Simulation summary

MgV2Ga4 (space group I4/mmm) was studied in DFT (PBEsol), where its bulk elastic modulus equals 119 GPa.